| Formula | Case | Method | Shortest bond length from Ta to hydroxide [Å] | Longest bond length from Ta to hydroxide [Å] | Shortest bond length from Ta to water [Å] | Longest bond length from Ta to water [Å] |
|---|---|---|---|---|---|---|
| aqueous [Ta(OH)₃(H₂O)₃]²⁺ ion | singlet with a distorted octahedral ligand arrangement | B3LYP-D4/C-PCM with no outer waters | 1.852 | 1.883 | 2.182 | 2.190 |